Computed values

Task: estimate the rev-vdW-DF2 result for CCOH adsorbed on the Ir (211) facet.
Answer: adsorbate net charge from Bader charge analysis -0.44 e, ΔΦ upon adsorption (1 adsorbate per 1.09 nm²) -0.29 eV and highest adsorbate normal-mode frequency (harmonic approximation) 3613 cm⁻¹

Task: estimate the transition-state theory on HSE06-D3(BJ)//r2SCAN+rVV10 result for the etch step (*Si)(*SiH)SiF2 + HCl(g) → (*Si)SiClF2 + *SiH2 (HCl breaking the Si-Si chain bond; once the site has reacted with 1 HF) on (110)-oriented silicon in which every top surface atom carries one H atom (1.25 nm² cell) (remark: r2SCAN+rVV10 missed its lab check on barriers).
Answer: common logarithm of the rate in s⁻¹ per empty site for crossing the barrier from the gas at 1 Torr and 25 °C -17.3, common logarithm of the rate in s⁻¹ per empty site for crossing the barrier from the gas at 1 Torr and 250 °C -8.7, common logarithm of the rate in s⁻¹ per empty site for crossing the barrier from the gas at 1 Torr and 600 °C -3.9, log₁₀ of the surface reaction rate constant k (s⁻¹) from the adsorbed state at 25 °C -11.4 and log₁₀ of the surface reaction rate constant k (s⁻¹) from the adsorbed state at 250 °C -1.5

Q: What does PBE0-D3(BJ)//ωB97X-D3(BJ) give for the gas-phase dissociative ionization e⁻ + ZrF4(NCMe) → ZrF3(NCMe)⁺ + F + 2 e⁻ (NCMe: acetonitrile) (remark: not checked against measurements)?
A: The 0 K thermochemical limit for the reaction is 12.10 eV.

Q: What does PBE0-D3(BJ)//ωB97X-D3(BJ) give for the gas-phase dissociative electron attachment e⁻ + Hf(CF3)Cl3 → Hf(CF3)Cl2⁻ + Cl (remark: not checked against measurements)?
A: The 0 K thermochemical limit for the reaction is 3.84 eV.

Q: What does rev-vdW-DF2 give for CH2NH adsorbate on RuAl(100), Al-terminated (remark: this method missed its lab check)?
A: The ΔE_ads (negative for stable adsorption) is -1.74 eV and the E_f [CH4(g)/NH3(g)/H2(g) reference] is 0.66 eV.

Q: What does optB88-vdW//rev-vdW-DF2 give for CH2CCH2(ads) → CH2C(ads) + CH2(ads) on IrSi(011) with Si termination, axes b < a < c (remark: the same calculation in rev-vdW-DF2 missed its lab check)?
A: The energy barrier for the surface reaction from the adsorbed initial state is 0.97 eV and the ETS relative to the gas-phase reactant is -0.73 eV.

Task: estimate the ωB97M-V//PBE0-D3(BJ) result for the gas-phase reaction SiMe3(NMe2) + NH3 → SiMe3(NH2) + HNMe2 (remark: not checked against measurements; the barrier from the reactants' complex may be much higher).
Answer: ΔH‡ (298 K), one step, relative to separated reactants 133.1 kJ mol⁻¹, single-step activation free energy from separated reactants at 298 K and 1 bar 184 kJ mol⁻¹, single-step activation free energy from separated reactants at 500 K and 1 bar 218 kJ mol⁻¹ and single-step activation free energy from separated reactants at 700 K and 1 bar 251 kJ mol⁻¹

Task: estimate the RPBE ΔSCF on r2SCAN+rVV10 geometries result for a C atom (in CO; bonded to O, and to Cu of the surface) of reacted Cr(CO)6 (split into C5CrO5 (on Cu) and CO (on Cu)) on adsorbate-free Cu (111) facet (coverage 1.14 per nm²) (remark: its lab check passed, but had no case like this; other products may be lower).
Answer: C 1s binding energy (referenced to the Fermi level, calibrated to one measured line) 285.97 eV

Q: What does PBEsol on HSE06 geometries give for a Mn atom occupying a Hf lattice site in monoclinic HfO2 (P21/c, monoclinic) (charge +1, spin 2, about C1 symmetry, nucleus: O with 1 Mn at 1.84 Å and 2 Hf at 2.09 to 2.15 Å, 1.84 Å from the atom with the most spin) (remark: the ground state is unsure)?
A: The ¹⁷O Fermi contact term is 0.34 MHz, the ¹⁷O axial hyperfine parameter b with A∥ = a + 2b is 3.11 MHz, the ¹⁷O quadrupolar coupling constant CQ is -3.97 MHz and the Voronoi spin population of the atom is 0.079 electrons.

Q: What does LAK give for Ni3Sn-type Rh3Mo (r2SCAN structure)?
A: The ρλ along the a axis at constant λ is 9.86 ×10⁻¹⁶ Ω m², the product of bulk resistivity and electron mean free path for current along c, with constant mean free path is 7.63 ×10⁻¹⁶ Ω m² and the ρ·λ (constant-MFP model, with ρ taken as 3/Tr σ) is 8.98 ×10⁻¹⁶ Ω m².

Task: estimate the RPBE//r2SCAN+rVV10 result for the etch step *Pt + *Br → PtBr(g) (the Pt is an adatom, and takes Br from the terrace) on Br-covered Pt(111) (0.9 Br atoms per nm² on the terrace) (1.07 nm² cell) (remark: not checked against measurements; another form of the site takes a further ligand with no barrier; its electronic state is in doubt; the saddle may be that of another motion).
Answer: activation barrier 0.07 eV and reverse activation energy from the adsorbed products 0.59 eV

Task: estimate the LAK with a full core hole on r2SCAN geometries result for an O atom (neighbours Zn at 2.06 Å (which has 4 O), In at 2.07 Å (4 O), In at 2.09 Å (5 O)) in underdense amorphous InGaZnO4 of density 4.75 g/cm³ (defect-free, quenched sample 4, 1 eV broadening, energy scale calibrated to ZnO's measured peak) (remark: such values missed their lab check; a learned potential made the glass).
Answer: O K-edge absorption onset at a cross section of 0.25 Mb 530.28 eV, centroid energy of the O K-edge absorption spectrum between 528 and 548 eV 538.28 eV, photon energy of the 1st of 3 absorption maxima at the oxygen K edge 532.4 eV, position of the 2nd of 3 oxygen K-edge absorption peaks 541.4 eV and O K-edge absorption peak energy (3rd of 3 peaks) 544.0 eV

Task: estimate the r2SCAN+rVV10//rev-vdW-DF2 result for the surface reaction TiF4* + AlH2* → AlH2F* + TiF3* on the Al-terminated γ-TiAl(110) surface (remark: the same calculation in rev-vdW-DF2 missed its lab check; the slab's lower magnetic state isn't used).
Answer: activation barrier from reactants adsorbed at infinite separation 0.72 eV

Task: estimate the r2SCAN+rVV10 with HSE06 band edges result for a Mg atom occupying an As lattice site in monoclinic As2Te3 (on the 4i site with 6 Te neighbours at a mean 2.88 Å, with the pure elements as reservoirs) (remark: not checked against measurements).
Answer: defect formation enthalpy with the Fermi energy at midgap -1.75 eV and thermodynamically stable charge state at EF = E_VBM + Eg/2 -1 e

Task: estimate the HSE06 (partly with r2SCAN force constants) + T-matrix and Boltzmann transport result for N on As's site in cubic BAs (F-43m) (neutral, 1e20 defects/cm³) (remark: the same calculation in r2SCAN missed its lab check).
Answer: average phonon-defect scattering rate at 1.5 THz due to force-constant changes only 0.022 ns⁻¹, average phonon-defect scattering rate at 2 THz due to force-constant changes only 0.072 ns⁻¹, average phonon-defect scattering rate at 3 THz due to force-constant changes only 0.54 ns⁻¹, average phonon-defect scattering rate at 4 THz due to force-constant changes only 2.7 ns⁻¹, average phonon-defect scattering rate at 6 THz due to force-constant changes only 28 ns⁻¹ and average phonon-defect scattering rate at 8 THz due to force-constant changes only 72 ns⁻¹

Q: What does PBEsol ΔSCF on r2SCAN geometries give for a H–C defect pair (H_i–C_N) in AlN (charge 0, atom: Al with 3 N at 1.89 to 1.90 Å and 1 C at 1.94 Å, 1.9 Å from the defect) (remark: such values missed their lab check, which had only other elements)?
A: The Al 2p core-electron binding energy shift (ΔCEBE) relative to the pristine lattice is 0.07 eV.

Q: What does RPBE give for MoP (P-6m2, hexagonal) (WC-type structure, in tension along [10-10], other stresses relaxed)?
A: The true stress at 1% tensile strain is 2.63 GPa, the true stress at 2.5% tensile strain is 6.34 GPa, the true stress at 5% tensile strain is 11.9 GPa, the true stress at 7.5% tensile strain is 16.8 GPa, the true stress at 10% tensile strain is 21.0 GPa and the true stress at 12.5% tensile strain is 24.5 GPa.

Q: What does DFT-r2SCAN give for a substitutional Zn impurity in Ge (in its lowest form at each charge)?
A: The relaxation volume of the defect with charge -2, electron chemical potential at the VBM is 1.5 Å3, the relaxation volume in charge state -2 with the Fermi level at the conduction band minimum is -13.4 Å3, the change in formation energy per unit tensile biaxial strain in the (001) plane for charge state -2 with the Fermi level at the valence band maximum is -9 meV/% and the dE_f/dε (uniaxial stress ∥ [110], tensile ε > 0, q = -2, EF = E_VBM) is -4 meV/%.

Q: What does PBEsol on r2SCAN+rVV10 geometries give for rutile TiO2 with 2 In for Ti and 1 Mo for Ti in 8 formula units (lowest arrangement found, stress-free, space group Imm2, the ideal rutile cell's axes a ≤ b) (remark: not checked against measurements)?
A: The site-averaged aa component of the In Born effective charge tensor is 4.08 e, the mean Born charge of indium in the b direction is 4.08 e, the Born effective charge along c averaged over all In ions is 4.00 e, the site-averaged aa component of the O Born effective charge tensor is -2.55 e, the mean Born charge of oxygen in the b direction is -2.55 e and the Born effective charge along c averaged over all O ions is -2.91 e.

Task: estimate the HSE06 (relaxed in HSE06) result for F on O's site in amorphous In-Ga-Zn oxide (In:Ga:Zn = 1:3:6) (at an O site originally bonded to Ga at 1.87 Å, Zn at 1.97 Å, Zn at 2.05 Å, Zn at 2.05 Å, Fermi level at the conduction band minimum, against ½F2 and ½O2) (remark: a learned potential made the glass; not checked against measurements; one site in one model; the ion has left its site, so it's more like an interstitial near a neutral vacancy; includes a lasting rearrangement of the glass).
Answer: charged-state formation energy (q = -1) 0.80 eV

Task: estimate the DFT-r2SCAN result for a Zn atom (neighbours O at 1.93, 1.95, 1.95 and 2.11 Å; nearest metal Zn at 2.75 Å; 3.79 Å from the defect) at an O vacancy (charge +1; the missing O was bonded to 1 Ga and 2 Zn; nearest metals Ga at 1.6 Å, Zn at 1.8 Å, Zn at 2.3 Å, Ga at 3.1 Å and Ga at 3.5 Å) in amorphous Ga-Zn mixed oxide with a molar Ga-to-Zn ratio of 1:1 (remark: not checked against measurements; a learned potential made the glass; the isotropic part lacks core polarization; this form is never the stable one in HSE06).
Answer: Fermi contact term a_iso for ⁶⁷Zn -4.2 MHz, ⁶⁷Zn hyperfine tensor eigenvalue closest to zero -3.9 MHz, principal value of A(⁶⁷Zn) with the second-largest magnitude -4.3 MHz and ⁶⁷Zn hyperfine coupling Azz (largest-magnitude principal value) -4.6 MHz

Q: What does harmonic transition-state theory on optB88-vdW//rev-vdW-DF2 give for the reaction PH2* → PH* + H* on Al/Ir-terminated IrAl(110) (remark: the same calculation in rev-vdW-DF2 missed its lab check on barriers; the saddle is mainly another motion than the bond's breaking)?
A: The log10(kf/s⁻¹) at 200 °C is 6.3, the log10(kf/s⁻¹) at 300 °C is 7.6, the log10(kf/s⁻¹) at 400 °C is 8.5 and the 300 °C reverse rate constant per site at unit coverages, log10(k/s⁻¹) is 5.6.

Task: estimate the r2SCAN+rVV10//rev-vdW-DF2 result for scission of surface-bound CHC(O)O into surface-bound CO2 and CH on Rh(111) (remark: the same calculation in rev-vdW-DF2 missed its lab check; the slab's lower magnetic state isn't used).
Answer: energy barrier for the surface reaction from the adsorbed initial state 0.36 eV

Q: What does transition-state theory on ωB97M-V//r2SCAN+rVV10 give for the reaction [C4H10O3P]* + Ru(chd)(CO)3 → [C4H10O3P]Ru(chd)(CO)2* + CO (Ru(chd)(CO)3 = tricarbonyl(1,3-cyclohexadiene)ruthenium) at a full inhibitor layer of butylphosphonic acid (bound by BuPO3H2 + OH* → PC4H10O3* + H2O; 0.7 per nm²) on methylated a-SiO2 representing SiOCH, with surface densities of 2.8 nm⁻² for Si-CH3 and 1.4 nm⁻² for OH (1.45 nm² cell, gas at 10 Pa) (remark: not checked against measurements; an unconfirmed saddle; one patch of a glass that a learned potential made; the slab may have a lower form; with estimated vibrations)?
A: The Arrhenius activation energy Ea with the adsorbed state as initial state, T = 250 °C is 2.45 eV, the log10[k(250 °C)/s⁻¹] for the adsorbed precursor state reacting is -12.1, the log10(k_−1/s⁻¹) for the reverse step at 250 °C is 1.0 and the log10 of the reactive uptake coefficient at 250 °C is -24.0.

Q: What does PBEsol ΔSCF on HSE06 geometries give for an Al atom (bonded to 5 O at 1.76 to 2.00 Å; 5.4 Å into the amorphous Al2O3 from the interface) in a stack of Al2O3 on (110)-oriented In0.5Ga0.5As (remark: atoms' shifts narrowly missed their lab check; one small model of the interface; the alloy is an ordered stand-in; the frozen core made Al's shifts 12% off in test molecules)?
A: The Al 2p CLS vs. mean BE inside a-Al2O3 is -0.20 eV, the initial-state Al 2p CLS (vs. a-Al2O3 interior average) is -0.22 eV and the electronic relaxation contribution to the Al 2p BE shift from the average over interior aluminum atoms of the amorphous Al2O3 is 0.02 eV.

Task: estimate the r2SCAN+rVV10 result for a ferroelectric o-phase (Pca21) Hf0.5Zr0.5O2 (001) layer between two grounded W (110) contacts (8 cation planes thick, ordered alloy, bcc W strained to fit the film, abrupt single-domain model, polarization counted from cubic fluorite, with 1/2 F added for each outermost cation at its top interface, polarized toward the top interface, at the interface that the polarization points away from) (remark: not checked against measurements).
Answer: vertical distance between the outermost film cations and the electrode's surface plane 2.81 Å, buckling Δz of the first electrode plane 0.23 Å, net charge of the nearer electrode half by Bader partitioning, normalised to interface area 3.31 e/nm², mean Bader charge q_Bader of the film's outermost O -1.25 e and max. height of film O above the film's terminating cation layer 1.49 Å

Task: estimate the r2SCAN+rVV10 result for Mo(C6H6)2 adsorbed on the clean α-MoO3(010) surface (coverage 0.77 per nm², reacted: split into MoC6H6 (on O) and C6H6 (unbound), 6 Mo-C bonds opened) (remark: not checked against measurements; electrons probably enter the slab's conduction band, so it's sensitive to the cell and method; other products may be lower).
Answer: reactive adsorption energy from the gas (negative if exothermic) -2.54 eV

Q: What does LAK on r2SCAN geometries give for a Ga atom (bonded to 4 O at 1.83 to 1.87 Å) (the higher in coupling of 2 such) in amorphous In-Ga-Zn oxide (In:Ga:Zn = 1:3:2) (defect-free, quenched sample 5) (remark: such values missed their lab check; a learned potential made the glass)?
A: The C_Q (e²qQ/h) of ⁷¹Ga is 16.1 MHz.

Task: estimate the r2SCAN+rVV10 result for the reaction HfCl4 → HfCl3* + Cl* at a full inhibitor layer of acetylacetone (enol) (bound by Hacac → C5H7O2* + ½ H2; 3.4 per nm²) on bare TiN(100) slab (1.78 nm² cell) (remark: not checked against measurements; from a constrained structure, not a true saddle).
Answer: TS energy relative to separated reactants 0.21 eV, activation energy from the adsorbed state 0.60 eV and transition-state energy difference between the inhibited and uninhibited surfaces (inhibited − uninhibited, each at its best site) 2.26 eV

Task: estimate the scalar-relativistic CCSD(T) result for an isolated pair of neutral Zr and Re atoms (lowest electronic state found, relative to the separate atoms) (remark: not checked against measurements).
Answer: two-body interaction energy at 0.7 Å separation 1036.2 eV, two-body interaction energy at 0.8 Å separation 615.1 eV, two-body interaction energy at 0.9 Å separation 367.9 eV and two-body interaction energy at 1 Å separation 221.0 eV

Q: What does r2SCAN-D4//ωB97X-D3(BJ) give for the gas-phase dissociation RhCp(py) → Rh(py) + Cp (py: pyridine) (remark: not checked against measurements)?
A: The BDE at 0 K is 3.84 eV.

Q: What does DFT-HSE06 give for YNiAl2 (Cmcm) (r2SCAN structure, axes a < c < b)?
A: The areal ballistic conductance for transport normal to the (001) plane is 0.303 ×10¹⁵ S/m², the areal ballistic conductance for transport normal to the (100) plane is 0.526 ×10¹⁵ S/m², the areal ballistic conductance for transport normal to the (010) plane is 0.349 ×10¹⁵ S/m², the areal ballistic conductance for transport normal to the (110) plane is 0.521 ×10¹⁵ S/m², the areal ballistic conductance for transport normal to the (101) plane is 0.484 ×10¹⁵ S/m² and the areal ballistic conductance for transport normal to the (011) plane is 0.364 ×10¹⁵ S/m².